[r2SCAN] tetragonal Mn3V5 (space group P4/mmm, tetragonal): Im ε_inter at ħω = 3 eV = 26, Im ε_inter at ħω = 5 eV = 10